r²SCAN predicts that Zr<sub>2</sub>RhCu (space group Amm2) has a bandwidth of hyperbolic dispersion of 0.00 eV and an absorptive part ε<sub>2</sub> of the interband dielectric function averaged from 800 to 2500 nm of 49.
r²SCAN predicts that hexagonal Ni2In (space group P63/mmc) has a bandwidth of hyperbolic dispersion of 0.00 eV and an absorptive part ε<sub>2</sub> of the interband dielectric function averaged from 800 to 2500 nm of 41.
r²SCAN predicts that DyNiP (space group P63/mmc) has a bandwidth of hyperbolic dispersion of 0.00 eV and an absorptive part ε<sub>2</sub> of the interband dielectric function averaged from 800 to 2500 nm of 17.
r²SCAN gives Sr<sub>2</sub>CuAl<sub>2</sub> (space group Immm) a bandwidth of hyperbolic dispersion of 0.00 eV and an absorptive part ε<sub>2</sub> of the interband dielectric function averaged from 800 to 2500 nm of 29.